When Ba2Sn3O8 (space group C2/m, no. 12) is calculated with HSE06, the calculated least direct gap is 4.44 eV, the density is 6.01 g/cm³ and the energy above competing phases is 15 meV/atom.